{"compound": "a-InGaZnO4 at a low density of 5.53 g/cm³", "system": "In atom (bonded to 4 O; 3.47 Å from the defect) at an O vacancy holding one H (charge +1; as H on metal; the missing O was bonded to 1 In, 1 Ga and 1 Zn; nearest metals Zn at 1.9 Å, In at 2.1 Å, Ga at 2.7 Å, Zn at 3.4 Å and Zn at 3.4 Å)", "method": "LAK on r²SCAN geometries", "remark": "such values missed their lab check, which had only other elements; a learned potential made the glass; includes a lasting rearrangement of the glass", "¹¹⁵In quadrupole coupling C_Q (eQV_zz/h) [MHz]": 287}